DFT results

Crystal, Case, Method, Remark, "Piezoelectric constant d33,f of a clamped film (along its normal) [pm/V]"
polar orthorhombic ZrO₂ (space group 29) with cation-site Mg at 3.12% and compensating O vacancies on 1.56% of the O sublattice, "(001) film at +3% biaxial strain, one quasi-random Zr31MgO63 cell, single domain, axis 1 the long one and 3 along the polarization as counted from fluorite", PBEsol, not checked against measurements, -7.87
w-GaN:Y with Y at 16.7% of cation sites, "(0001) film at -1% biaxial strain, one quasi-random Ga40Y8N48 cell, single domain", LDA, the same calculation in r2SCAN+rVV10 missed its lab check, 3.91